According to HSE12s, Sb substituting for P in Nb5Si2P [Fmmm] (1 in 4) has a density of states within about 0.4 eV of the Fermi level of 0.423 states/eV per atom.
According to r2SCAN-L, Co2NiSi5V [P3m1] has a density of states within about 0.4 eV of the Fermi level of 0.297 states/eV per atom.
According to DFT (PBEsol), neutral interstitial B (B_i) in C3Ta2Zr [Immm] (cell size N_atoms = 30) has a density of states within about 0.4 eV of the Fermi level of 0.263 states/eV per atom.
At the SCAN level, CSi7 [C2/m] shows a density of states within about 0.4 eV of the Fermi level of 0.395 states/eV per atom.
According to r2SCAN meta-GGA, Pb substituting for Sn (next to 1 Ge and 3 Sn) in Sn5Ge2Si5 [Pm] (1 in 10) has a density of states within about 0.4 eV of the Fermi level of 0.107 states/eV per atom.
At the r2SCAN+SOC level, As substituting for P in InB4N4P [R3m] (25% As) shows a density of states within about 0.4 eV of the Fermi level of 0.127 states/eV per atom.
At the HSE06 hybrid DFT level, Bi substituting for Te in Pt2Se3Te [P2/m] (1 in 4) shows a density of states within about 0.4 eV of the Fermi level of 0.152 states/eV per atom.
According to vdW-DF2, As3Bi2La6Sb [C2] has a density of states within about 0.4 eV of the Fermi level of 0.193 states/eV per atom.